Computed values

* an isolated pair of neutral Cu and Rb atoms, lowest electronic state found, spin-unrestricted: scalar-relativistic r2SCAN ⟨S²⟩ at 2 Å 0.00, ⟨S²⟩ at 2.2 Å 0.00, ⟨S²⟩ at 2.4 Å 0.00
* AlNi in Pm-3m, no. 221, substrate-free layer, 0.81 nm thick, parallel to the (110) plane, 4 monolayers: r2SCAN geometry-optimised interlayer separation (layers 1 and 2 from the top) 2.017 Å, geometry-optimised interlayer separation (layers 2 and 3 from the top) 2.006 Å, geometry-optimised interlayer separation (layers 3 and 4 from the top) 2.017 Å
* amorphous SiO2 with 4.1 Si-CH3 groups/nm², reaction C-H* + RuO4 → C-(RuO4·H)*, surface cell area 1.45 nm², p = 10 Pa: transition-state theory on ωB97M-V//r2SCAN+rVV10 (remark: r2SCAN+rVV10 missed its lab check on sticking probabilities; a lower, reacted state exists; may include the release of crowding strain; one patch of a glass that a learned potential made; the product can fall back, so it assumes a further step that takes 1 s; the slab may have a lower form) log10 of the net rate per site in s⁻¹ at 150 °C, ignoring competing reactions -9.1, log10 of the net rate per site in s⁻¹ at 250 °C, ignoring competing reactions -7.3, log10 of the net rate per site in s⁻¹ at 350 °C, ignoring competing reactions -6.1, log10 of the net rate per site in s⁻¹ at 450 °C, ignoring competing reactions -5.2
* β-Ga2O3 (C2/m) with Sb on 8.33% of the Ga sites (3.2×10²¹ cm⁻³), periodic array of neutral dopants, site beside 6 O, at the undoped r2SCAN lattice, site symmetry m, no spin-orbit coupling: LAK on r2SCAN geometries (remark: not checked against measurements; the conduction band edge is ill-defined) shift with doping of the lowest-lying state of the split conduction band minimum (CBM) -1.486 eV, spectral weight of the lowest CBM-derived level 53 %, E(2nd-lowest split CBM level, doped) − E_CBM(undoped) 0.991 eV, fraction of conduction-band-edge spectral weight in the second lowest of the split levels 44 %
* a free-standing (110) film of 8 cation layers cut from polar orthorhombic (Pca21) Hf0.5Zr0.5O2, polar axis c, Hf and Zr in alternate planes, at -3% biaxial strain, bare: LDA on r2SCAN+rVV10 geometries (remark: not checked against measurements) parent-crystal energy at the film's strain, referenced to the bulk monoclinic P21/c phase at zero strain 81.2 meV per cation
* HF2⁻-mediated Si–N bond breaking in the Si(NH2)2(OH)-NH2 cluster model of silicon nitride in water, associative pathway, 3 additional explicit waters, etchant concentration 1 mol/L: ωB97M-V/SMD//B3LYP-D4 (remark: this method missed its lab check) electronic energy ΔE of the prereaction complex referenced to the free reactants -61.4 kJ mol⁻¹, electronic energy change from the separated reactants to the first transition state (forming the Si-F bond) -35.9 kJ mol⁻¹, ΔE_elec of the first intermediate (adduct) vs. separated reactants -110.9 kJ mol⁻¹, electronic energy of the adduct intermediate IM2 with respect to the separated reactants -112.0 kJ mol⁻¹, electronic energy of the second transition state (Si–N bond breaking) with respect to the isolated reactants -85.4 kJ mol⁻¹, E_elec(PC) rel. to isolated reactants -105.2 kJ mol⁻¹
* a-InGaZnO4, O atom (bonded to 2 In and 1 Ga; 3.35 Å from the defect) at interstitial H (charge -1; as H on metal; nearest metals Ga at 1.6 Å, Ga at 2.6 Å, In at 2.7 Å, Zn at 2.9 Å and Ga at 3.0 Å): r2SCAN (remark: not checked against measurements; a learned potential made the glass; usually not the lowest form at this charge; without the cell's charged background, about 0.2 eV higher per unit of positive charge; with the core hole its sign may differ) O 1s BE shift (initial state only) vs. mean O BE of the defect-free film -0.36 eV, O 1s binding energy shift without final-state effects, relative to the same atom in the absence of the defect -0.21 eV
* interstitial H in amorphous In-Zn oxide (In:Zn = 2:1), 168-atom sample no. 7: HSE06 (remark: a learned potential made the glass; not checked against measurements; the RPA puts such levels lower in energy) E_CBM − ε(+1/-1) for the lowest-energy site at each q (hydride only at q = -1) -1.20 eV, depth of the thermodynamic transition level ε(+1/-1) below the CBM, using the most stable site for each charge -0.89 eV
* gaseous AsOBr3, name: tribromooxoarsenic: ωB97X-D3(BJ) As–O distance 1.601 Å, As–Br distance (center to ligand) 2.274 Å, θ_min(Br–As–Br) 103 deg, θ_max(Br–As–Br) 104 deg, angle between the As–Br and As–O bonds 115 deg
* clean (111) surface of copper, reaction Ru(EtCp)2 → C14H17Ru* + H* (by C-H scission; Ru(EtCp)2 = bis(ethylcyclopentadienyl)ruthenium) at a full inhibitor layer of methanesulfonic acid (bound by MeSO3H → CH3SO3* + ½ H2; 5.4 per nm²), less one molecule per cell,, in-plane cell area 1.48 nm²: optB88-vdW//r2SCAN+rVV10 (remark: not checked against measurements; the inhibitors move aside, over an unknown barrier; the reference layer relaxed to a lower form) transition-state energy referenced to the reactants at infinite separation 0.94 eV, activation barrier relative to the adsorbed state 1.95 eV, increase in TS energy caused by the inhibitor, relative to the uninhibited surface, each at its best site 0.76 eV, reaction energy before product desorption, relative to the separated reactants 0.43 eV
* elementary step Si3H8* + * → SiH3SiH2SiH2* + H* on CoSi2(111) with Si termination: harmonic transition-state theory on r2SCAN+rVV10//rev-vdW-DF2 (remark: the same calculation in rev-vdW-DF2 missed its lab check on barriers; the saddle is mainly another motion than the bond's breaking) reactive sticking coefficient at 300 °C (log10) -1.7
* Si(100)-(2×1), with one H on each dimer atom, ordered monolayer of the alkyne C12H5F17 (Si-H* + R-C≡CH → Si-CH=CHR*, R = 1H,1H,2H,2H-perfluorodecyl), 3.38 molecules per nm², 2 per cell: rev-vdW-DF2 (remark: this kind of calculation missed its lab check; such tilts were far too large) mean chain tilt from the substrate normal 35.5 deg
* gas-phase reaction Ge(dmap)2 + H2O → Ge(OH)(dmap) + Hdmap, dmap: 1-dimethylamino-2-propoxo: transition-state theory on ωB97M(2)//PBE0-D3(BJ) (remark: not checked against measurements; the barrier from the reactants' complex may be much higher) log10 k_eff (s⁻¹) per molecule at 100 Pa co-reactant pressure and 200 °C -4.7, log10 k_eff (s⁻¹) per molecule at 100 Pa co-reactant pressure and 300 °C -3.6, log10 k_eff (s⁻¹) per molecule at 100 Pa co-reactant pressure and 400 °C -2.7
* molybdenum adatom on rhodium (100): transition-state theory on PBEsol with r2SCAN+rVV10's prefactor (remark: the same calculation in r2SCAN+rVV10 missed its lab check on barriers) per-path rate constant for hopping in the lowest-barrier direction at 25 °C 9.5e-10 s⁻¹, per-path rate constant for hopping in the lowest-barrier direction at 100 °C 2.1e-05 s⁻¹, per-path rate constant for hopping in the lowest-barrier direction at 250 °C 1.8 s⁻¹, per-path rate constant for hopping in the lowest-barrier direction at 400 °C 990 s⁻¹
* O(2×2)/Ru(0001) surface with hcp-site O at 1/4 ML coverage, surface Ru atom (bonded to 9 Ru, and to Cl of the adsorbate; 1.2 Å below the adsorbate-free surface's top heavy atom) beside intact adsorbed BCl3, adsorption density 0.99 nm⁻²: PBEsol ΔSCF on r2SCAN+rVV10 geometries (remark: its lab check passed, but had no case like this; at best metastable, as a reacted form is lower) binding energy of the Ru 3d5/2 photoemission line (zero at the Fermi level, calibrated using one measured line) 279.65 eV, Ru 3d5/2 binding energy shift relative to the substrate peak -0.34 eV
* fluorite CaF2, H_F center: HSE06 maximum stable charge state 2 e